First-principles data

Sc2Ru3Si4 [C2/c, No. 15]
functional: r²SCAN
Ru–Si nearest-neighbor distance: 2.36 angstrom
Sc–Si nearest-neighbor distance: 2.71 angstrom

Ba2MgGa2 [C2/m, No. 12]
functional: r²SCAN
average partial charge on barium by Bader partitioning: 1.06 e
average partial charge on magnesium by Bader partitioning: 1.10 e
average partial charge on gallium by Bader partitioning: -1.61 e

Ti2CoIrSb2 [Pm, No. 6]
functional: r²SCAN
average volume per atom: 18.0 Å^3/atom

Bi2NiScO6 [Pc, No. 7]
functional: r²SCAN+U shifted to the HSE06 gap
long-wavelength limit of the optical refractive index n∞: 3.00
ion-clamped dielectric constant: 8.98
refractive index at 589 nm: 2.15
Δn(λ → ∞): 0.300
Δn(589 nm): 0.249
direct absorption onset at α = 1 μm⁻¹: 1.06 eV